When perovskite BaTiO3 with 2 La for Ba and 2 Sc for Ti in 8 formula units (one quasi-random cell, stress-free) is calculated with r2SCAN+rVV10 (remark: not checked against measurements), the energy of formation from the perovskites, 0.75 BaTiO3 + 0.25 LaScO3 is 2.3 meV per formula unit.